* monoclinic ordered Hf0.5Zr0.5O2(102) (space group P21, No. 4): r2SCAN+rVV10 surface energy γ 1.8 J m⁻²
* orthorhombic Ga5As3Te3(010) (space group Pmm2, No. 25): r2SCAN meta-GGA surface energy γ 0.4 J m⁻²
* orthorhombic InGaSnO5(111) (space group Pnma, No. 62): r2SCAN meta-GGA surface energy γ 0.9 J m⁻²
* tetragonal Sc5Co2Ir(110) (space group I4/mcm, No. 140): r2SCAN meta-GGA surface energy γ 1.6 J m⁻²
* NiIr3Ge4 (space group Pm), (10-1) surface, no spin: r2SCAN meta-GGA surface energy γ 1.7 J m⁻²
* monoclinic Tb3Co2Ge4(20-3) (space group C2/m, No. 12): r2SCAN meta-GGA surface energy γ 1.2 J m⁻²
* rhombohedral Sm2Rh3Zn(0001) (space group R-3m, No. 166): r2SCAN meta-GGA surface energy γ 1.7 J m⁻²
* monoclinic Zr6Nb2O17(711) (space group C2, No. 5): r2SCAN meta-GGA surface energy γ 1.2 J m⁻²
* beta-Li3BN2(12-2): r2SCAN meta-GGA surface energy γ 0.8 J m⁻²
* tetragonal WSi2(110) (space group I4/mmm, No. 139): r2SCAN+rVV10 surface energy γ 2.7 J m⁻²
* pyrochlore Pt2In2O7(111): r2SCAN meta-GGA (remark: may be polar) surface energy γ 1.8 J m⁻²
* trigonal Ba3FeTa2O9(0001) (space group P-3m1, No. 164): r2SCAN meta-GGA surface energy γ 0.9 J m⁻²
* triclinic Hg3Bi4Sb2(100) (space group P-1, No. 2): r2SCAN+rVV10 surface energy γ 0.5 J m⁻²
* orthorhombic Gd2Tl3Sn3(001) (space group Pmmm, No. 47): r2SCAN meta-GGA surface energy γ 0.6 J m⁻²
* rhombohedral CsYSe2(10-17) (space group R-3m, No. 166): r2SCAN meta-GGA surface energy γ 0.4 J m⁻²
* Y12Bi3AsO28 (space group C2/m), (100) surface: r2SCAN meta-GGA surface energy γ 1.1 J m⁻²